Simulation summary

With ωB97X-D3(BJ), we obtain for the reactant complex of the gas-phase ligand exchange TaHF4 + AlH3 → TaH2F3 + AlH2F (singlet) an entropy change from the isolated reactants at 298 K and 1 bar of -153.1 J/(mol K), a r_Ta–Al (extra reactant–reactant bond) of 2.86 Å, a Ta-Al MBO (additional reactant–reactant bond) of 0.36, a r_H–Al (extra reactant–reactant bond) of 1.72 Å, a H-Al MBO (additional reactant–reactant bond) of 0.43 and a Hirshfeld partial charge summed over the first reactant's atoms of -0.01 e.

With ωB97X-D3(BJ), we obtain for the entrance-channel complex of the protolysis NbBr₅(g) + CH₃CH(CH₃)OH(g) → Nb(CH₃CH(CH₃)O)Br₄(g) + HBr(g) (singlet state) an entropy change from the isolated reactants at 298 K and 1 bar of -168.3 J/(mol K) and a Hirshfeld partial charge summed over the first reactant's atoms of -0.19 e.

Calculations on the reactant complex of the gas-phase ligand exchange Ru(Me-amd)2(CO)2 + AlCl3 → Ru(Me-amd)Cl(CO)2 + Al(Me-amd)Cl2 (singlet; Me-amd: N,N'-dimethylacetamidinate) with ωB97X-D3(BJ) yield an entropy change from the isolated reactants at 298 K and 1 bar of -214.2 J/(mol K) and a Hirshfeld partial charge summed over the first reactant's atoms of 0.38 e.

With ωB97X-D3(BJ), we obtain for the reactant complex of the gas-phase ligand exchange Ti(CH3)2Cp2 + Zn(C2H5)2 → Ti(C2H5)(CH3)Cp2 + Zn(C2H5)(CH3) (singlet) an entropy change from the isolated reactants at 298 K and 1 bar of -185.6 J/(mol K) and a Hirshfeld partial charge summed over the first reactant's atoms of 0.03 e.

Calculations on the reactant adduct in the vapor-phase protolysis step Ti(CH₃)Cl₃ + H₂O₂ → Ti(CH₃)(OOH)Cl₂ + HCl (singlet state) with ωB97X-D3(BJ) yield an entropy change from the isolated reactants at 298 K and 1 bar of -154.3 J/(mol K) and a Hirshfeld partial charge summed over the first reactant's atoms of -0.14 e.

Calculations on the reactant-side complex (gas-phase ligand exchange, ReF₆ + Zn(C₂H₅)₂ → Re(C₂H₅)F₅ + Zn(C₂H₅)F) (2S+1 = 2) with ωB97X-D3(BJ) yield an entropy change from the isolated reactants at 298 K and 1 bar of -141.5 J/(mol K), a Hirshfeld partial charge summed over the first reactant's atoms of 0.09 e and a total spin population on the atoms of the first reactant of 1.00.

With ωB97X-D3(BJ), we obtain for the reactant complex of the gas-phase ligand exchange Co(tmeda)Cl2 + Al(CH3)3 → Co(tmeda)(CH3)Cl + Al(CH3)2Cl (quartet; tmeda: tetramethylethylenediamine) an entropy change from the isolated reactants at 298 K and 1 bar of -179.7 J/(mol K), a Hirshfeld partial charge summed over the first reactant's atoms of 0.33 e and a total spin population on the atoms of the first reactant of 2.98.

Calculations on the product complex of the gas-phase protolysis Ti(N(CH3)2)2Cl2 + HCl → Ti(N(CH3)2)Cl3 + HN(CH3)2 (singlet state) with ωB97X-D3(BJ) yield an entropy change from the isolated reactants at 298 K and 1 bar of -167.3 J/(mol K) and a Hirshfeld partial charge summed over the first reactant's atoms of 0.07 e.

Calculations on the exit-channel complex of the gas-phase HfI₄ + SiHCl₃ → Hf(SiCl₃)I₃ + HI silylation (singlet state) with ωB97X-D3(BJ) yield an entropy change from the isolated reactants at 298 K and 1 bar of -146.7 J/(mol K), a r_Hf–Cl (extra reactant–reactant bond) of 2.72 Å, a Hf-Cl MBO (additional reactant–reactant bond) of 0.41 and a Hirshfeld partial charge summed over the first reactant's atoms of 0.03 e.

With ωB97X-D3(BJ), we obtain for the entrance-channel complex of the protolysis In(CH₃)₃(g) + (CH₃)₂NNH₂(g) → In(CH₃N(CH₃)NH)(CH₃)₂(g) + CH₄(g) (singlet state) an entropy change from the isolated reactants at 298 K and 1 bar of -182.8 J/(mol K) and a Hirshfeld partial charge summed over the first reactant's atoms of -0.24 e.

Calculations on the product adduct in the gas-phase ligand-exchange reaction of InF₃ with In(CH₃)₃ to give In(CH₃)F₂ and In(CH₃)₂F (singlet state) with ωB97X-D3(BJ) yield an entropy change from the isolated reactants at 298 K and 1 bar of -166.4 J/(mol K), a r_F–In (extra reactant–reactant bond) of 2.19 Å, a F-In MBO (additional reactant–reactant bond) of 0.32 and a Hirshfeld partial charge summed over the first reactant's atoms of -0.28 e.

With ωB97X-D3(BJ), we obtain for the product complex of the gas-phase ligand exchange SiH3N(CH3)2 + Ga(CH3)3 → SiH2(CH3)(N(CH3)2) + GaH(CH3)2 (singlet state) an entropy change from the isolated reactants at 298 K and 1 bar of -201.3 J/(mol K), a r_N–Ga (extra reactant–reactant bond) of 2.16 Å, a N-Ga MBO (additional reactant–reactant bond) of 0.35 and a Hirshfeld partial charge summed over the first reactant's atoms of 0.14 e.

Calculations on the reactant complex of the gas-phase oxidative addition Rh(acac) + H2S → RhH(acac)(SH) (triplet; acac: acetylacetonate) with ωB97X-D3(BJ) (remark: a ground state's spin is unsure) yield an entropy change from the isolated reactants at 298 K and 1 bar of -135.8 J/(mol K).

Calculations on the pre-reactive complex of the abstraction IrH(CO)₄ + Cl → Ir(CO)₄ + HCl in the gas phase (2S+1 = 2) with ωB97X-D3(BJ) yield an entropy change from the isolated reactants at 298 K and 1 bar of -101.3 J/(mol K), a r_Ir–Cl (extra reactant–reactant bond) of 2.47 Å, an Ir-Cl MBO (additional reactant–reactant bond) of 0.62, a Hirshfeld partial charge summed over the first reactant's atoms of 0.37 e and a total spin population on the atoms of the first reactant of 0.88.

Calculations on the reactant complex (RC) for the abstraction IrCl(CO)₃(g) + CH₃(g) → Ir(CO)₃(g) + CH₃Cl(g) (2S+1 = 2) with ωB97X-D3(BJ) yield an entropy change from the isolated reactants at 298 K and 1 bar of -143.8 J/(mol K), a r_Ir–C (extra reactant–reactant bond) of 2.15 Å, an Ir-C MBO (additional reactant–reactant bond) of 0.82, a Hirshfeld partial charge summed over the first reactant's atoms of 0.08 e and a total spin population on the atoms of the first reactant of 0.82.

Calculations on the reactant complex of the gas-phase ligand exchange Sn(N(CH3)2)4 + BH3 → SnH(N(CH3)2)3 + BH2N(CH3)2 (singlet state) with ωB97X-D3(BJ) yield an entropy change from the isolated reactants at 298 K and 1 bar of -157.9 J/(mol K) and a Hirshfeld partial charge summed over the first reactant's atoms of 0.36 e.

Calculations on the product complex of the gas-phase ligand exchange NiCl2 + Zn(C2H5)2 → Ni(C2H5)Cl + Zn(C2H5)Cl (triplet) with ωB97X-D3(BJ) yield an entropy change from the isolated reactants at 298 K and 1 bar of -137.0 J/(mol K), a r_Cl–Zn (extra reactant–reactant bond) of 2.33 Å, a Cl-Zn MBO (additional reactant–reactant bond) of 0.52, a Hirshfeld partial charge summed over the first reactant's atoms of -0.13 e and a total spin population on the atoms of the first reactant of 1.73.

With ωB97X-D3(BJ), we obtain for the reactant-side complex (gas-phase ligand exchange, W(CH₃)₃Br₂ + Al(CH₃)₃ → W(CH₃)₄Br + Al(CH₃)₂Br) (2S+1 = 2) an entropy change from the isolated reactants at 298 K and 1 bar of -159.3 J/(mol K), a Hirshfeld partial charge summed over the first reactant's atoms of 0.26 e and a total spin population on the atoms of the first reactant of 0.99.

With ωB97X-D3(BJ), we obtain for an intermediate formed when CH₄ oxidatively adds to CuI in the gas phase to afford CuH(CH₃)I (in the singlet state, with the new bonds and those yet to be cleaved) an entropy change from the isolated reactants at 298 K and 1 bar of -111.5 J/(mol K), a r_Cu–H (extra reactant–reactant bond) of 1.91 Å, a Cu-H MBO (additional reactant–reactant bond) of 0.15 and a Hirshfeld partial charge summed over the first reactant's atoms of -0.11 e.

With ωB97X-D3(BJ), we obtain for the reactant-side complex (gas-phase ligand exchange, NbHF₄ + AlH₃ → NbH₂F₃ + AlH₂F) (singlet state) an entropy change from the isolated reactants at 298 K and 1 bar of -151.1 J/(mol K), a r_Nb–Al (extra reactant–reactant bond) of 2.86 Å, a Nb-Al MBO (additional reactant–reactant bond) of 0.41, a r_H–Al (extra reactant–reactant bond) of 1.71 Å, a H-Al MBO (additional reactant–reactant bond) of 0.44 and a Hirshfeld partial charge summed over the first reactant's atoms of 0.02 e.

Calculations on an intermediate (IM) formed from HfI₄ and GeH₂ en route to the insertion product Hf(GeH₂I)I₃ in the gas phase (singlet spin state, has both the bonds the reaction breaks and those it forms, lies off the path) with ωB97X-D3(BJ) yield an entropy change from the isolated reactants at 298 K and 1 bar of -153.5 J/(mol K), a r_Hf–H (extra reactant–reactant bond) of 2.10 Å, a Hf-H MBO (additional reactant–reactant bond) of 0.29 and a Hirshfeld partial charge summed over the first reactant's atoms of -0.07 e.

With ωB97X-D3(BJ), we obtain for the reactant-side complex (gas-phase ligand exchange, InF₃ + SiCl(CH₃)₃ → InClF₂ + SiF(CH₃)₃) (singlet state) an entropy change from the isolated reactants at 298 K and 1 bar of -145.4 J/(mol K) and a Hirshfeld partial charge summed over the first reactant's atoms of -0.30 e.

Calculations on the reactant complex of the gas-phase protolysis HfCl4 + PH3 → Hf(PH2)Cl3 + HCl (singlet) with ωB97X-D3(BJ) yield an entropy change from the isolated reactants at 298 K and 1 bar of -136.3 J/(mol K) and a Hirshfeld partial charge summed over the first reactant's atoms of -0.23 e.

With ωB97X-D3(BJ), we obtain for the reactant complex of the gas-phase protolysis RuO(NH2)F3 + NH3 → RuO(NH2)2F2 + HF (singlet) an entropy change from the isolated reactants at 298 K and 1 bar of -147.7 J/(mol K) and a Hirshfeld partial charge summed over the first reactant's atoms of -0.26 e.

Calculations on the product adduct in the gas-phase ligand-exchange reaction of IrCl₃ with AlH(CH₃)₂ to give IrHCl₂ and Al(CH₃)₂Cl (triplet multiplicity) with ωB97X-D3(BJ) yield an entropy change from the isolated reactants at 298 K and 1 bar of -189.3 J/(mol K), a r_Ir–Al (extra reactant–reactant bond) of 2.53 Å, an Ir-Al MBO (additional reactant–reactant bond) of 0.28, a r_Ir–C (extra reactant–reactant bond) of 2.15 Å, an Ir-C MBO (additional reactant–reactant bond) of 0.63 and a r_Cl–Al (extra reactant–reactant bond) of 2.19 Å.

With ωB97X-D3(BJ), we obtain for the post-reactive complex in the gas-phase reaction of WH₃Br₂ with H₂ to give WH₄Br and HBr (2S+1 = 2) an entropy change from the isolated reactants at 298 K and 1 bar of -107.0 J/(mol K), a Hirshfeld partial charge summed over the first reactant's atoms of -0.02 e and a total spin population on the atoms of the first reactant of 0.99.

With ωB97X-D3(BJ), we obtain for an intermediate of the gas-phase ligand exchange Pt(acac)2 + AlI3 → Pt(acac)I + Al(acac)I2 (singlet, with both the old and the new bonds, off the path; acac: acetylacetonate) an entropy change from the isolated reactants at 298 K and 1 bar of -179.2 J/(mol K) and a Hirshfeld partial charge summed over the first reactant's atoms of 0.28 e.

Calculations on an intermediate of the gas-phase oxidative addition TaHCp2 + N2H4 → TaH(NH2)2Cp2 (multiplicity = 3, bonds present: both old and new) with ωB97X-D3(BJ) yield an entropy change from the isolated reactants at 298 K and 1 bar of -160.8 J/(mol K), a Hirshfeld partial charge summed over the first reactant's atoms of -0.33 e and a total spin population on the atoms of the first reactant of 1.95.

Calculations on the reactant complex of the gas-phase oxidative addition Rh(C2H4)2(acac) + HF → RhH(C2H4)2(acac)F (singlet; acac: acetylacetonate) with ωB97X-D3(BJ) yield an entropy change from the isolated reactants at 298 K and 1 bar of -126.3 J/(mol K), a r_O–H (extra reactant–reactant bond) of 1.58 Å, an O-H MBO (additional reactant–reactant bond) of 0.12 and a Hirshfeld partial charge summed over the first reactant's atoms of 0.14 e.

Calculations on the reactant adduct in the vapor-phase protolysis step SiHCl(OH)₂ + H₂O → SiH(OH)₃ + HCl (singlet state) with ωB97X-D3(BJ) yield an entropy change from the isolated reactants at 298 K and 1 bar of -135.2 J/(mol K) and a Hirshfeld partial charge summed over the first reactant's atoms of -0.05 e.

With ωB97X-D3(BJ), we obtain for an intermediate of the gas-phase protolysis PtH(CH3)(cod) + H2 → PtH2(cod) + CH4 (singlet, whose only reacting bonds are the old Pt-C and the new Pt-H; cod: 1,5-cyclooctadiene) an entropy change from the isolated reactants at 298 K and 1 bar of -129.8 J/(mol K), a r_Pt–H (extra reactant–reactant bond) of 1.56 Å, a Pt-H MBO (additional reactant–reactant bond) of 0.84 and a Hirshfeld partial charge summed over the first reactant's atoms of 0.15 e.

With ωB97X-D3(BJ), we obtain for the reactant complex of the gas-phase insertion ScCp2Cl + SiCl2 → Sc(SiCl3)Cp2 (singlet state) an entropy change from the isolated reactants at 298 K and 1 bar of -201.0 J/(mol K), a r_Sc–Cl (extra reactant–reactant bond) of 2.58 Å, a Sc-Cl MBO (additional reactant–reactant bond) of 0.51 and a Hirshfeld partial charge summed over the first reactant's atoms of 0.10 e.